tetragonal USiS [P4/nmm, No. 129] | DFT (r2SCAN) | density of states within about 0.2 eV of the Fermi level 0.972 states/eV per atom | spin polarisation near the Fermi level 81.70 % | largest spin moment on one atom 2.211 μB
hexagonal Li2Ba2SbBi [P-6m2, No. 187], applied [0001]–[11-20] shear of +1.5% | DFT-PBEsol (remark: doubtful) | electron effective mass 0.32 electron masses
monoclinic ReSnS4 [C2/m, No. 12], pressure: 6 GPa | r2SCAN+rVV10 | density of states within about 0.2 eV of the Fermi level 0.531 states/eV per atom
tetragonal AgV7 [I4/mmm, No. 139] | PET-OMAD-S (machine-learned potential) | shear modulus (Hill average) 36.03 GPa | Young's modulus (Hill average) 101.0 GPa | elastic constant C11 224.0 GPa | elastic constant C12 150.9 GPa | elastic constant C13 138.7 GPa | elastic constant C33 232.9 GPa